{"compound": "RuAl", "space_group": "Pm-3m", "system": "Co on Al's site", "method": "RPBE", "remark": "not checked against measurements; it's magnetic in only some functionals", "formation energy relative to that of Co's most stable site (extreme Ru-rich limit, where a native defect costs no energy) [eV]": 0.00, "formation energy relative to that of Co's most stable site (extreme Al-rich limit, where a native defect costs no energy) [eV]": 1.82, "formation energy relative to that of Co's most stable site (chemical potentials midway between their two extremes) [eV]": 0.78}
{"compound": "NiAl", "space_group": "Pm-3m", "system": "Co on Ni's site", "method": "r²SCAN", "remark": "not checked against measurements; it's magnetic in only some functionals", "formation energy relative to that of Co's most stable site (extreme Ni-rich limit, where a native defect costs no energy) [eV]": 0.00, "formation energy relative to that of Co's most stable site (extreme Al-rich limit, where a native defect costs no energy) [eV]": 0.00, "formation energy relative to that of Co's most stable site (chemical potentials midway between their two extremes) [eV]": 0.00}
{"compound": "WSi2", "space_group": "I4/mmm", "system": "point defect Co_W", "method": "r²SCAN", "remark": "not checked against measurements; it's magnetic in only some functionals", "formation energy relative to that of Co's most stable site (extreme W-rich limit, where a native defect costs no energy) [eV]": 3.85, "formation energy relative to that of Co's most stable site (extreme Si-rich limit, where a native defect costs no energy) [eV]": 0.00, "formation energy relative to that of Co's most stable site (chemical potentials midway between their two extremes) [eV]": 0.00}
{"compound": "RuSi", "space_group": "Pm-3m", "system": "point defect Co_Si", "method": "GGA-PBEsol", "remark": "not checked against measurements", "formation energy relative to that of Co's most stable site (extreme Ru-rich limit, where a native defect costs no energy) [eV]": 0.37, "formation energy relative to that of Co's most stable site (extreme Si-rich limit, where a native defect costs no energy) [eV]": 3.48, "formation energy relative to that of Co's most stable site (chemical potentials midway between their two extremes) [eV]": 1.93}
{"compound": "CuAl", "space_group": "C2/m", "system": "Co on Cu's site, the 2a Cu site, cell with β = 125°", "method": "GGA-PBEsol", "remark": "not checked against measurements", "formation energy relative to that of Co's most stable site (extreme Cu-rich limit, where a native defect costs no energy) [eV]": 0.25, "formation energy relative to that of Co's most stable site (extreme Al-rich limit, where a native defect costs no energy) [eV]": 0.25, "formation energy relative to that of Co's most stable site (chemical potentials midway between their two extremes) [eV]": 0.25}
{"compound": "Ni2Al3", "space_group": "P-3m1", "system": "Co on Ni's site", "method": "GGA-PBEsol", "remark": "not checked against measurements", "formation energy relative to that of Co's most stable site (extreme Ni-rich limit, where a native defect costs no energy) [eV]": 0.14, "formation energy relative to that of Co's most stable site (extreme Al-rich limit, where a native defect costs no energy) [eV]": 0.00, "formation energy relative to that of Co's most stable site (chemical potentials midway between their two extremes) [eV]": 0.00}